Simulation summary

V4TaHf in F-43m, No. 216 was studied in r2SCAN, where its E_form equals 0.0 eV per atom.
Within r2SCAN, Sn3Au5Na2 in P-4m2, No. 115 is found to have an E_form of -0.2 eV per atom.